DFT results

protolytic ligand substitution of RhF6(g) with (CH3)3CNH2(g) that produces Rh((CH3)3CNH)F5(g) and releases HF(g) by ωB97M-V//ωB97X-D3(BJ) (remark: this method missed its lab check on transition metals' reaction enthalpies; a species has a lower, rearranged form; a species is a high-lying quartet, not what would really form) → ΔH of reaction at 298 K -232.5 kJ mol⁻¹, reaction free energy ΔG at 100 °C and 1 bar -231.3 kJ mol⁻¹, reaction free energy ΔG at 200 °C and 1 bar -230.5 kJ mol⁻¹, reaction free energy ΔG at 300 °C and 1 bar -229.8 kJ mol⁻¹, reaction free energy ΔG at 400 °C and 1 bar -229.2 kJ mol⁻¹
AlOs [Pm-3m, #221], solute Ga atoms, Δμi ≤ 0 and vacancy E_f ≥ 0 as the only bounds on the rich limits, no limits from other compounds by PBEsol on r²SCAN geometries (remark: the same calculation in r2SCAN missed its lab check; this route is in doubt) → equilibrium activation energy Q for diffusion via Os vacancies in the Os-rich limit, measured from its lowest-energy site 4.52 eV, Q (V_Al mechanism, equilibrium, Os-rich, from the most stable site) 5.99 eV, Q (V_Os mechanism, equilibrium, Al-rich, from the most stable site) 3.59 eV, equilibrium activation energy Q for diffusion via Al vacancies in the Al-rich limit, measured from its lowest-energy site 7.88 eV
hydroxylated α-cristobalite SiO2(101) (4.9 OH/nm², as single silanols) with 0.6 HCl/nm² added, recoil ejection of H2O from the surface, outward-normal kick to the whole H2O, not covalently bound, O 0.34 Å below the topmost atom, 1.63 nm² surface cell at 0 K by r²SCAN molecular dynamics (remark: not checked against measurements; may be off, as the trajectory didn't conserve energy well) → est. post-escape outward K.E. of H2O (recoil energy 0.7042 eV) 0.02 eV
alpha-Al2O3, N_O–Ge_Al pair, charge +1, spin 1/2, about C1 symmetry, nucleus: Al with 5 O at 1.82 to 1.98 Å and 1 N at 2.05 Å, 2.05 Å from the atom with the most spin by HSE06 (remark: the isotropic part lacks core polarization) → principal ²⁷Al hyperfine coupling of smallest magnitude 0.61 MHz, intermediate-magnitude principal component of A(²⁷Al) -7.21 MHz, principal ²⁷Al hyperfine coupling of largest magnitude -7.32 MHz
Ta2AlC [P63/mmc], Cl trapped at a vacancy of C, Cl next to 6 Ta and 6 C, including the vacancy's formation, Cl taken from HCl with release of H2, removed C referred to the pure element by RPBE on rescaled r²SCAN geometries (remark: not checked against measurements; a site further from the vacancy may bind it more) → solution energy E_sol excluding zero-point energy 6.66 eV, solution energy with zero-point vibrational energy (ZPVE) evaluated at the r2SCAN level 6.67 eV
amorphous In-Zn oxide (In:Zn = 1:2), O atom (bonded to 1 In and 3 Zn; 3.66 Å from the defect) at interstitial H (charge +1; as a hydroxyl; nearest metals Zn at 2.4 Å, Zn at 2.4 Å, Zn at 2.5 Å, Zn at 2.6 Å and In at 2.6 Å) by r2SCAN (remark: not checked against measurements; a learned potential made the glass; without the cell's charged background, about 0.2 eV higher per unit of positive charge; with the core hole its sign may differ) → O 1s BE shift (initial state only) vs. mean O BE of the defect-free film 0.44 eV, O 1s binding energy shift without final-state effects, relative to the same atom in the absence of the defect 0.08 eV
Al3Cu2 [P-3m1, #164], substrate-free layer, 0.78 nm thick, parallel to the (10-10) plane, 7-layer slab, Al-terminated on both sides by RPBE on rescaled r²SCAN geometries → electronic density of states at the Fermi energy, N(EF) 0.401 states/(eV atom)
AlTi [P4/mmm, #123], Br_i, in equilibrium with HBr and H2 at 1 bar each, compound phases excluded by r²SCAN+rVV10 on rescaled r²SCAN geometries (remark: not checked against measurements; run without spin, though r2SCAN would give the crystal moments) → base-10 logarithm of the solid solubility of bromine at 100 °C in atoms per matrix atom -64.0, base-10 logarithm of the solid solubility of bromine at 400 °C in atoms per matrix atom -38.0, base-10 logarithm of the solid solubility of bromine at 800 °C in atoms per matrix atom -25.8